Computed values

formula; space group; case; theory; remark; result
WAlO4; Cmmm; -; DFT-r2SCAN; -; density of states within about 0.2 eV of the Fermi energy 0.155 states/eV per atom
TaNbRe4Mo2; P-4m2; -; SCAN; -; density of states within about 0.2 eV of the Fermi energy 0.790 states/eV per atom
Ir2CoAl4; P4/mmm; -; WC; -; "density of states within about 0.2 eV of the Fermi energy 0.416 states/eV per atom; near-E_F spin polarization 27.62 %; highest spin moment of any atom 0.464 μ_B"
La2NiCuSi4; Amm2; +2.4% biaxial strain in the (001) plane, other dimensions held; DFT-r2SCAN; -; "density of states within about 0.2 eV of the Fermi energy 0.289 states/eV per atom; E_strain 14.69 meV per atom; mean in-plane stress (negative in compression) 5.068 GPa"
Ta3Cu5; P4/mmm; ε_biax = +2.4% in the (001) plane, all other strains zero; TASK; -; density of states within about 0.2 eV of the Fermi energy 0.831 states/eV per atom
Ni3Co4Al; P4/mmm; -; MS0; -; "density of states within about 0.2 eV of the Fermi energy 0.466 states/eV per atom; near-E_F spin polarization -42.82 %; highest spin moment of any atom 1.847 μ_B"
Co2BiSbO6; R-3; spin-unpolarized; optB88-vdW; -; density of states within about 0.2 eV of the Fermi energy 0.611 states/eV per atom
V3Fe4; I4/mmm; -1% (001) biaxial strain; DFT-r2SCAN; doubtful; "density of states within about 0.2 eV of the Fermi energy 0.453 states/eV per atom; near-E_F spin polarization -2.04 %; highest spin moment of any atom 2.373 μ_B"
Pd7Pb; Fm-3m; 8 GPa; BEEF-vdW; -; density of states within about 0.2 eV of the Fermi energy 1.264 states/eV per atom
YPd4Cu2In; R-3m; -; DFT (LDA); doubtful; density of states within about 0.2 eV of the Fermi energy 0.462 states/eV per atom
LaCu2Ga2; P4/nmm; -; HSEsol; -; density of states within about 0.2 eV of the Fermi energy 0.513 states/eV per atom
ZrNi2Cd3; P6/mmm; -; DFT-HSE06; -; density of states within about 0.2 eV of the Fermi energy 0.522 states/eV per atom
NbPt5Cu2; I4/mmm; -; DFT-PBEsol; doubtful: the average over energy may be far from the value at the Fermi level itself, and can even change the other way; density of states within about 0.2 eV of the Fermi energy 0.477 states/eV per atom
NiSiP2; P-4m2; +1% (001) biaxial strain; DFT-PBEsol; -; "density of states within about 0.2 eV of the Fermi energy 0.419 states/eV per atom; average Fermi velocity 5.194 10⁵ m/s; E_strain 1.165 meV per atom; mean in-plane stress (negative in compression) 0.955 GPa"
Sc3Ag2; I4/mmm; -; DFT-r2SCAN; -; "density of states within about 0.2 eV of the Fermi energy 1.205 states/eV per atom; shear modulus (VRH average) 17.67 GPa; Hill Young's modulus E_H 49.05 GPa; single-crystal elastic constant C11 91.34 GPa; single-crystal elastic constant C12 53.81 GPa; single-crystal elastic constant C13 72.58 GPa"
Ti6In2N; P-3m1; 4.5 GPa; DFT-r2SCAN; -; density of states within about 0.2 eV of the Fermi energy 1.042 states/eV per atom